Calculated properties

We ran r2SCAN+rVV10 on Ba2TiPbO6 (Amm2) (-4.5% uniaxial strain along [100], other dimensions held) and found that its hole mass (harmonic mean over directions) is 0.581 m_e, its energy relative to the unstrained cell is 26.58 meV/atom and its uniaxial stress, positive in tension is -13.83 GPa.
When In2GaPAs2 (#44) is calculated with GGA-PBEsol, the volume is 25 Å³ per atom.